cubic AuAg3Al12 (Im-3m)
functional: EAM (force field)
remark: doubtful: the cell and its end members may not have kept one structure
energy of mixing from Al3Ag and Al3Au in the Pm-3m structure: -2.000 meV/atom